Calculated properties

At the r2SCAN level, a neutral N vacancy (site 4 of 6) in ZrTiN2 (P4mm) (48-atom cell, from the pure elements) shows an E_f of 3.63 eV. At the r²SCAN+rVV10 level, a neutral Ge vacancy in SrNiSn2Ge (I4mm) (25-atom cell, from the pure elements) (remark: doubtful: it includes the strain energy of another functional's geometry) shows an E_f of 1.39 eV. According to r2SCAN, a V_O^× center (3-fold site) in alumina (Cm) (O-rich limit, 30-atom supercell) has an E_f of 7.23 eV. At the optB88-vdW level, a neutral Y-on-Te antisite (site 1 of 2) in Y4IrTe3 (Cmmm) (32-atom cell, from the pure elements) (remark: doubtful: it includes the strain energy of another functional's geometry) shows an E_f of 5.14 eV. At the SevenNet-0 (machine-learned potential) level, a neutral Pd vacancy (4-fold site) in Ba2Pd3AgSb4 (P-4m2) (30-atom cell, from the pure elements) shows an E_f of 0.85 eV. According to r2SCAN, a C_Si^× center (next to 1 Ge and 3 Si) in GeSi4C (Imm2) (relative to the pure elements, supercell of 30 atoms) has an E_f of 1.03 eV. At the SevenNet-l3i5+D3(BJ) (machine-learned potential) level, a V_O^× center (site 6 of 8) in HfSn3O8 (Cm) (relative to the pure elements, supercell of 36 atoms) shows an E_f of 4.29 eV. According to PET-OMAD-S (machine-learned potential), a V_Y^× center (site 1 of 2) in CaY2ZrP4 (P2/m) (relative to the pure elements, supercell of 32 atoms) has an E_f of 6.42 eV. According to PET-OMat-S (machine-learned potential), a V_Sr^× center in SrCo2Ga3 (Cmcm) (relative to the pure elements, supercell of 24 atoms) has an E_f of 1.64 eV. At the r2SCAN level, a neutral Ru vacancy in LaRu2Ga3 (P6/mmm) (36-atom cell, from the pure elements) shows an E_f of 0.50 eV. According to rVV10, a V_S^× center (site 5 of 10) in TaMo4S10 (Cm) (relative to the pure elements, supercell of 30 atoms) has an E_f of 3.03 eV. According to HSE06+D3(BJ), a V_S^× center (site 3 of 4) in TaNb2WS8 (P-6m2) (relative to the pure elements, supercell of 48 atoms) (remark: doubtful: it includes the strain energy of another functional's geometry) has an E_f of 2.74 eV.